Simulation summary

compound, space group, case, theory, remark, "log10 of the equilibrium pairing constant (the pairs' concentration over the product of the lone atoms', all per host atom, in dilute solution at 100 °C)", "log10 of the equilibrium pairing constant (the pairs' concentration over the product of the lone atoms', all per host atom, in dilute solution at 400 °C)"
Cu, Fm-3m, "Ti_Cu–Ti_Cu defect pair, supercell with 108 lattice sites", r²SCAN, "not checked against measurements; the interaction reaches far, so further shells and periodic images may matter; only an order of magnitude, with no vibrational entropy", 2.6, 2.0